Computed values

Compound; Symmetry; Case; Functional; Remark; Result
Ga-Zn-O in the amorphous phase (Ga:Zn at. ratio 1:1); -; "Zn atom (neighbours O at 1.88, 1.94 and 2.04 Å; H at 1.68 Å; nearest metal Zn at 2.76 Å; 1.68 Å from the defect) at an O vacancy holding one H (charge 0; as H on metal; the missing O was bonded to 2 Ga and 1 Zn; nearest metals Ga at 1.6 Å, Ga at 2.0 Å, Zn at 2.2 Å, Ga at 3.3 Å and Ga at 3.5 Å)"; HSE06 on r2SCAN geometries; "a learned potential made the glass; it may ionize in a larger cell; this form is never the stable one in HSE06"; "s-orbital spin population in the atom's PAW sphere 0.014 electrons; p-orbital spin population in the atom's PAW sphere 0.018 electrons; d-orbital spin population in the atom's PAW sphere 0.005 electrons"
gas-phase dissociation Si(tBu)Cl2 → Si(tBu)Cl + Cl; -; -; B2GP-PLYP-D3(BJ)//ωB97X-D3(BJ); not checked against measurements; bond dissociation energy (BDE) at 0 K 3.46 eV
aqueous cleavage of the Si-Si bond of SiH2(OH)-SiH2CH3 (a cluster model of carbon-doped silicon) by F⁻; -; 3 further explicit waters, etchant at 1 mol/L, an alternative to the lowest path found, associative path; ωB97M-V/C-PCM//B3LYP-D4; "this method missed its lab check; rough, as a constrained structure stands in for a saddle"; activation free energy at 25 °C (largest rise from the reactants or any earlier minimum) 79.4 kJ mol⁻¹
beta-Ga2O3 (C2/m) containing 3.2×10²¹ chlorine atoms per cubic centimeter in place of 5.56% of its oxygen atoms; -; periodic array of neutral dopants, site beside 3 Ga (1 of them tetrahedral), at the undoped r2SCAN lattice, no spin-orbit coupling; HSE06 on r2SCAN geometries; not checked against measurements; "ratio of free-electron concentration to dopant concentration 1; calculated E_C − E_V of the undoped host 4.151 eV"
the gas-phase dissociative ionization e⁻ + SiF2(OEt) → SiF(OEt)⁺ + F + 2 e⁻; -; -; ωB97M-V//ωB97X-D3(BJ); not checked against measurements; minimum energy thermochemically required for the reaction at 0 K 13.69 eV
SiH3(ads) on Mo(111); -; 1.2 nm² cell; RPBE//rev-vdW-DF2; lies above a mixture of thinner and denser layers in rev-vdW-DF2; "average formation energy per adsorbate at a coverage of 1.7 nm⁻², relative to gas-phase SiH4 and H2 -2.14 eV; average formation energy per adsorbate at a coverage of 2.5 nm⁻², relative to gas-phase SiH4 and H2 -2.22 eV; average formation energy per adsorbate at a coverage of 3.3 nm⁻², relative to gas-phase SiH4 and H2 -2.29 eV; average formation energy per adsorbate at a coverage of 4.2 nm⁻², relative to gas-phase SiH4 and H2 -2.30 eV"
Ti at the coincidence interface of Ru(0001) with Ti-terminated TiN(111); -; one solute atom per 1.01 nm², matched at 16:13 surface cells, rotated by 13.9°, TiN strained by 0.3% and 0.3%; r²SCAN; "not checked against measurements; an idealized interface, with no sites tried inside the TiN; the conductor would break within itself first"; solute free-surface segregation energy, TiN fracture surface vs bulk Ru substitutional site (negative if favourable) 1.60 eV
MgO:Be (rock salt, 4 Be_Mg in 16 f.u.); -; one quasi-random cell, (111) film clamped to the lattice of TiN, space group P1, pseudocubic axes a ≤ b ≤ c, single domain at 0 K and fixed strain; r2SCAN+rVV10 with PBEsol's Born charges and ε∞; "this method missed its lab check; for one orientation of the dopants; r2SCAN+rVV10 misses the rise in permittivity seen in real (Be,Mg)O films"; "average static dielectric constant 10.0; static dielectric constant ε_s normal to the film plane 9.51; static relative permittivity along the a axis 9.65; b-axis static k value 10.1; c-axis static dielectric constant 10.3"
methylated amorphous SiO2 as a model for SiOCH, with 2.8 Si–CH3 nm⁻² and 1.4 OH nm⁻²; -; reaction O-H* + SiMe2(nBu)(NMe2) → O-SiMe2(nBu)* + HNMe2 (SiMe2(nBu)(NMe2) = butyl(dimethylamino)dimethylsilane), 1.45 nm² cell; r2SCAN+rVV10; "one patch of a glass that a learned potential made; the slab may have a lower form"; "H–N separation at the saddle point for the bond that forms 1.04 Å; Si–O separation at the saddle point for the bond that forms 2.36 Å; d_TS(O–H) of the bond cleaved in the reaction 1.76 Å; d_TS(Si–N) of the bond cleaved in the reaction 1.90 Å; lower bound on the magnitude of the imaginary vibrational frequency at the transition state 93 cm^-1; zero-point energy correction to the transition-state energy relative to the separated reactants 0.14 eV"
otherwise hydrogen-terminated Si(001) 2x1 surface; -; reaction SiH3Cl(g) → SiH3* + Cl* (dissociative adsorption) at neighbouring atoms of two dimers in one row (bare Si and bare Si), 2.36 nm² cell; transition-state theory on r2SCAN+rVV10; this method missed its lab check on barriers; log10 of the rate constant in s⁻¹ from the adsorbed state at 800 °C 10.6
amorphous multicomponent oxide with In, Ga and Zn cations in a mole ratio of 10:1:1; -; In atom (bonded to 5 O at 2.11 to 2.21 Å), defect-free, quenched sample 4; LAK on r2SCAN geometries; "such values missed their lab check, which had only other elements; a learned potential made the glass; the sign means little, as η is near 1"; C_Q(¹¹⁵In) 245 MHz
Ti(CH3CH(CH3)O)2 adsorbed on Si/Ti-terminated Ti5Si3(0001); -; -; r2SCAN+rVV10//rev-vdW-DF2; "the same calculation in rev-vdW-DF2 missed its lab check; run without spin, with rev-vdW-DF2's change with spin added; the program warned about an electronic state"; ΔE_f [Ti(s), CH4(g), H2O(g), H2(g) reference] -0.17 eV
adsorbed NO on Rh(211); -; -; r2SCAN+rVV10//rev-vdW-DF2; "the same calculation in rev-vdW-DF2 missed its lab check on binding energies; the slab's lower magnetic state isn't used"; "Gibbs adsorption energy within the harmonic approximation at 200 °C and 10 Pa -1.73 eV; Gibbs adsorption energy within the harmonic approximation at 300 °C and 10 Pa -1.49 eV; Gibbs adsorption energy within the harmonic approximation at 400 °C and 10 Pa -1.25 eV"
gaseous CrI3; -; -; PBE0-D3(BJ); -; "dipole moment μ 0.00 D; energy of the highest-lying occupied molecular orbital -7.58 eV; calculated HOMO-LUMO energy gap 2.76 eV; ZPE correction to the electronic energy 5.5 kJ mol⁻¹; entropy at 298 K and standard pressure 392 J/(mol K); strongest infrared absorption peak, harmonic wavenumber 327 cm^-1"
wurtzite Al0.67Sc0.33N with Ge on 6.25% of the cation sites and compensating vacancies on 2.08% of the cation sites; -; stress-free, one quasi-random Al28Sc16Ge3N48 cell; LDA; -; open-circuit longitudinal sound velocity along the c axis 8.25 km s⁻¹
reaction Ru(C6H6)(chd)* → Ru(chd)* + C6H6* on Ru/Si-terminated CsCl-type RuSi(110); -; chd: 1,3-cyclohexadiene; RPBE//rev-vdW-DF2; only an estimate, as no saddle converged; TS energy vs. gas-phase reactant 3.17 eV
reaction 1/2 [NiCl2]2(g) + 6 SiH3Cl(g) → NiSi2(s) + 4 SiCl2(g) + 9 H2(g); -; -; RPBE//rev-vdW-DF2; this method missed its lab check, putting depositions too far uphill; "reaction energy (electronic) 2.18 eV; reaction free energy ΔG(T = 200 °C, p_i = 1 bar for each gas) -1.82 eV; reaction free energy ΔG(T = 300 °C, p_i = 1 bar for each gas) -2.55 eV; reaction free energy ΔG(T = 400 °C, p_i = 1 bar for each gas) -3.29 eV"
the aqueous cleavage of the Si-O bond of Si(OH)3-OPO(OH)2 (a cluster model of phosphosilicate glass) by OH⁻; -; 3 further explicit waters, etchant at 1 mol/L, associative path; PBE0-D3(BJ)/SMD//B3LYP-D4; this method missed its lab check; "activation free energy at 25 °C (largest rise from the reactants or any earlier minimum) 49.7 kJ mol⁻¹; per-bond log10 TST rate (rate in s⁻¹) for 1 M etchant at T = 25 °C 4.1"
NiSi; Pnma; vacancy-mediated migration of Au, on Si's site, paired with a vacancy of Si, axes b < a < c; r²SCAN; not checked against measurements; vacancy–solute binding energy, positive for attraction -0.10 eV
HgMg2; Pnma; r2SCAN structure, axes b < a < c; r²SCAN; -; "ρ₀λ product along a (constant mean free path approximation) 12.7 ×10⁻¹⁶ Ω m²; (ρ₀λ)_b, constant mean free path 12.8 ×10⁻¹⁶ Ω m²; ρ₀λ product along c (constant mean free path approximation) 12.6 ×10⁻¹⁶ Ω m²; resistivity times electron mean free path (same λ for all states, from the directional mean of the conductivity) 12.7 ×10⁻¹⁶ Ω m²"
bare AlN(10-10); -; "etch step *NH + HCl(g) → Cl (on 1 Al) + *NH-H (HCl splitting its H-Cl bond; once the site has reacted with 1 HCl), 0.93 nm² cell"; transition-state theory on r2SCAN+rVV10; not checked against measurements; "log10 of the rate constant in s⁻¹ for reaction from the adsorbed state at 25 °C 9.1; log10 of the rate constant in s⁻¹ for reaction from the adsorbed state at 250 °C 10.4; log10 of the rate constant in s⁻¹ for reaction from the adsorbed state at 600 °C 11.0"
an isolated pair of neutral Cs and Re atoms; -; lowest electronic state found, relative to the separate atoms; scalar-relativistic MP2; not checked against measurements; "pair potential V(r) at r = 0.5 Å 4338.7 eV; pair potential V(r) at r = 0.6 Å 2409.1 eV; pair potential V(r) at r = 0.7 Å 1392.8 eV; pair potential V(r) at r = 0.8 Å 829.3 eV; pair potential V(r) at r = 0.9 Å 516.3 eV; pair potential V(r) at r = 1 Å 330.0 eV"
fluorinated β-phase Ga2O3(010) with 11.6 F per square nanometre; -; reaction Ga* + 3 F* + 3 SiBr4(g) → Ga vacancy + GaBr3(g) + 3 SiFBr3(g) at a top Ga atom (originally bonded to 3 F and 2 O), 1.37 nm² cell; rev-vdW-DF2//r2SCAN+rVV10; "r2SCAN+rVV10 missed its lab check on which materials etch; the surface is metastable, as it has a lower form"; energy of the overall reaction per atom removed 1.01 eV
dissociation of adsorbed SiH2F into adsorbed SiH2 and an adsorbed F atom on Si-terminated IrSi(011) (axes b < a < c); -; -; harmonic transition-state theory on rev-vdW-DF2; "this method missed its lab check on barriers; the saddle has no imaginary mode on a rigid slab"; "log10(k_f/s⁻¹) at 200 °C 9.2; log10(k_f/s⁻¹) at 300 °C 9.8; log10(k_f/s⁻¹) at 400 °C 10.2; 300 °C reverse rate constant per site at unit coverages, log10(k/s⁻¹) 7.0"